crystal; space group; case; theory; remark; result
ionizing collision of an electron with a free SnF4(AsH3) molecule producing SnF3(AsH3) + F⁺ + 2e; -; -; ωB97M-V//ωB97X-D3(BJ); not checked against measurements; thermochemical threshold energy at 0 K 22.05 eV
gaseous TaHF4; -; name: tetrafluorohydridotantalum; B2GP-PLYP-D3(BJ)//ωB97X-D3(BJ); not checked against measurements; "vertical ionization energy 12.76 eV; adiabatic ionization energy (the cation is rearranged) 10.15 eV; vertical electron affinity 0.33 eV; adiabatic electron affinity 1.11 eV; anion vertical detachment energy 2.11 eV"
β-Si3N4(0001) with 6.0 NH2 and 6.0 NH per nm²; -; "C atom (in C8H8O2Ru; bonded to 2 H and 2 C; one of 2 alike) of the adsorbed product of the step Ru(chd)(CO)3 → Ru(chd)(CO)2* + CO (chd = 1,3-cyclohexadiene), coverage 0.67 per nm²"; PBEsol ΔSCF on r²SCAN+rVV10 geometries; "its lab check passed, but had no case like this; the product may have lower forms"; core-level C 1s binding energy (from the vacuum level of the adsorbate-free surface, calibrated to one measured line) 288.73 eV
HF(ads) on a-InGaZnO4, OH site density 6.9 /nm²; -; coverage 0.86 per nm², intact; ωB97M-V//r²SCAN+rVV10; "not checked against measurements; one small patch, and a learned potential made the glass; the surface is metastable, as it has a lower form; at best metastable, as a reacted form is lower in r2SCAN+rVV10; a bond of the surface opens"; adsorption energy (negative if bound) -0.83 eV
Si2N2O; -; recoiling O atom, sinoite structure, axes c < b < a, bonded to 2 Si, 200-atom cell at 0 K, kicked along [0.34 -0.12 -1], 70° from pointing at a bonded neighbour, on a line that passes 0.9 Å from the N atom 3.4 Å ahead, one trajectory after a recoil of 10.9 eV; r²SCAN molecular dynamics; -; "time of the highest potential energy 37.8 fs; distance of the struck atom from its site (at the highest potential energy) 2.24 Å; closest N-N approach in the cell 2.63 Å; closest N-O approach in the cell 1.40 Å; closest N-Si approach in the cell 1.64 Å; closest O-O approach in the cell 2.31 Å"
N on O's site in amorphous In-Ga-Zn oxide (In:Ga:Zn = 1:1:2); -; at an O site originally bonded to Ga at 1.84 Å, Ga at 1.88 Å, Zn at 1.97 Å; r2SCAN; "a learned potential made the glass; not checked against measurements, and a related check on crystals missed; a single hole may be bound too weakly; one site in one model"; "transition level below conduction band (0/-1) 0.19 eV; transition level above valence band (0/-1) 1.18 eV"
In-Ga-O in the amorphous phase (In:Ga at. ratio 2:1); -; "10 non-hydroxyl O atoms (those within 4 Å of the defect) at interstitial H (charge -1; as a hydroxyl; nearest metals Ga at 2.4 Å, In at 2.4 Å, Ga at 2.4 Å, In at 2.7 Å and Ga at 2.7 Å)"; r2SCAN; "not checked against measurements; a learned potential made the glass; the structure isn't a minimum in HSE06; metals trap two of the electrons, and in HSE06 such forms are almost never as stable as charge +1; without the cell's charged background, about 0.2 eV higher per unit of positive charge"; mean initial-state O 1s binding-energy shift (relative to the same atoms without the defect) -0.13 eV
Rh; Fm-3m; under a constant hydrostatic pressure of 8 GPa, in tension along [111], other stresses relaxed, stress and strain counted from the hydrostatic state; r2SCAN; "run without spin, though a magnetic state lies lower at the highest stress; past the first instability in r2SCAN"; "true tensile stress (at 10% tensile strain) 36.6 GPa; true tensile stress (at 12.5% tensile strain) 40.8 GPa; true tensile stress (at 15% tensile strain) 43.7 GPa; true tensile stress (at 17.5% tensile strain) 45.5 GPa; true tensile stress (at 20% tensile strain) 46.5 GPa; true tensile stress (at 22.5% tensile strain) 46.8 GPa"